Simulation summary

- Y8Te3 in C2/m, (100) biaxial strain, ε∥ = +2%, ε⊥ = 0: PET-OMAD-S (machine-learned potential) strain energy per atom 8.538 meV per atom, average in-plane stress (tensile positive) 2.285 GPa
- Ni7Si in Fm-3m, +1.2% uniaxial strain parallel to [111]: SevenNet-l3i5 (machine-learned potential) volume per atom 10.8 Å³ per atom